| Formula | Space group | System | Theory | Remark | Result |
|---|---|---|---|---|---|
| alpha-aluminium trifluoride | - | Ru incorporated on the Al sublattice (Ru_Al) | r2SCAN with HSE06 band edges | less sure for a partly filled d or f shell; the host's gap may be too narrow | transition level above valence band (+1/0) 3.97 eV; transition level below conduction band (+1/0) 6.55 eV; transition level above valence band (0/-1) 6.86 eV; transition level below conduction band (0/-1) 3.66 eV |
| monoclinic HfO2 | P21/c | Nb on Hf's site | G₀W₀@r2SCAN + r2SCAN relaxation energies | less sure for a partly filled d or f shell; the host's gap may be too narrow; not converged with the cell's size; not checked against measurements | transition level above valence band (+1/0) 3.82 eV |
| Cu_Se point defect in suspended monolayer 2H-MoSe2 | - | - | dielectric-dependent range-separated hybrid r2SCAN | such values missed their lab check | transition level above valence band (+1/0) 0.81 eV; transition level below conduction band (+1/0) 1.63 eV; transition level relative to the vacuum level (+1/0) -5.18 eV; transition level above valence band (0/-1) 1.67 eV; transition level below conduction band (0/-1) 0.77 eV; transition level relative to the vacuum level (0/-1) -4.32 eV |
| La_W point defect in suspended monolayer 2H-WSe2 | - | - | dielectric-dependent range-separated hybrid r2SCAN | such values missed their lab check | transition level above valence band (+1/0) 0.16 eV; transition level below conduction band (+1/0) 2.42 eV; transition level relative to the vacuum level (+1/0) -5.61 eV; transition level above valence band (0/-1) 1.23 eV; transition level below conduction band (0/-1) 1.35 eV; transition level relative to the vacuum level (0/-1) -4.54 eV |
| 2H-tungsten(IV) sulfide | No. 194 | La incorporated on the W sublattice (La_W) | DD-RSH-CAM | not converged with the cell's size; less sure for a partly filled d or f shell; a charge may not be stable; this method missed its lab check | transition level above valence band (-2/-3) 1.48 eV; transition level below conduction band (-2/-3) 0.13 eV |
| Ge-adatom defect on free-standing monolayer GeSe in the puckered phase | - | - | r2SCAN+rVV10 | an unsure charge correction; such values missed their lab check | transition level above valence band (-1/-2) 1.77 eV; transition level below conduction band (-1/-2) -0.17 eV; transition level relative to the vacuum level (-1/-2) -3.22 eV |
| hafnium zirconate | No. 7 | Cu incorporated on the Hf sublattice (Cu_Hf), M_tot = 3 μ_B at q = +2, M_tot = 4 μ_B at q = +1, metastable state at q = +2 | DFT-HSE06 | the same atoms are lower as another defect; may be a broken-symmetry spin state; one charge is never the lowest (negative U); the spin is unsure; the host itself traps this carrier about as well | transition level above valence band (+2/+1) 0.37 eV; transition level below conduction band (+2/+1) 5.25 eV |
| ScAl7N8 | No. 8 | interstitial W atom (W_i), ordered alloy | DD-RSH-CAM | a lower state may be missing; spin-orbit coupling matters here, and is left out; less sure for a partly filled d or f shell; this method missed its lab check | transition level above valence band (+5/+4) 1.34 eV; transition level below conduction band (+5/+4) 4.68 eV; transition level above valence band (+4/+3) 1.87 eV; transition level below conduction band (+4/+3) 4.14 eV; transition level above valence band (+3/+2) 2.86 eV; transition level below conduction band (+3/+2) 3.15 eV |
| aluminium arsenide | - | interstitial Mo atom (Mo_i) | DFT-HSE06 | a lower state may be missing; less sure for a partly filled d or f shell; this method missed its lab check | transition level above valence band (+2/+1) 0.45 eV; transition level below conduction band (+2/+1) 1.64 eV; transition level above valence band (+1/0) 1.03 eV; transition level below conduction band (+1/0) 1.06 eV |
| beta-trisilicon tetranitride | - | Ir incorporated on the Si sublattice (Ir_Si), net magnetization 2 μB (q = -1), 1 μB (q = -2) | HISS | the spin is unsure; this method missed its lab check | transition level above valence band (-1/-2) 4.55 eV; transition level below conduction band (-1/-2) 2.07 eV |
| Os_Mo point defect in suspended monolayer 2H-MoS2 | - | - | DFT-HSE06 | such values missed their lab check | transition level above valence band (0/-1) 2.27 eV; transition level below conduction band (0/-1) -0.05 eV; transition level relative to the vacuum level (0/-1) -4.11 eV |
| wurtzite AlN | P63mc | Mo on Al's site | DD-RSH-CAM | less sure for a partly filled d or f shell | transition level above valence band (0/-1) 4.86 eV; transition level below conduction band (0/-1) 1.53 eV; transition level above valence band (-1/-2) 5.69 eV; transition level below conduction band (-1/-2) 0.71 eV |
| cubic boron monophosphide | - | interstitial Ti atom (Ti_i) | DFT-HSE06 | a lower state may be missing; less sure for a partly filled d or f shell; this method missed its lab check | transition level above valence band (+2/+1) 0.37 eV; transition level below conduction band (+2/+1) 1.60 eV; transition level above valence band (+1/0) 1.35 eV; transition level below conduction band (+1/0) 0.61 eV; transition level above valence band (0/-1) 1.75 eV; transition level below conduction band (0/-1) 0.21 eV |
| zinc-blende GaAs | F-43m | Ru on Ga's site | DD-RSH-CAM | spin-orbit coupling matters here, and is left out; less sure for a partly filled d or f shell | transition level above valence band (+1/0) 0.59 eV; transition level below conduction band (+1/0) 0.98 eV |
| FeSi-type ruthenium monosilicide | - | B incorporated on the Si sublattice (B_Si) | r2SCAN with HSE06 band edges + a hydrogenic model with r2SCAN's band mass | an unsure finite-size correction; a level near a band edge may be too shallow; spin-orbit coupling matters here, and is left out; this method missed its lab check | transition level above valence band (0/-1) 0.01 eV; transition level below conduction band (0/-1) 0.73 eV |
| Al7BN8 | Cm | Ru on B's site, an ordered alloy | DD-RSH-CAM | less sure for a partly filled d or f shell | transition level above valence band (-1/-2) 4.32 eV; transition level below conduction band (-1/-2) 1.60 eV |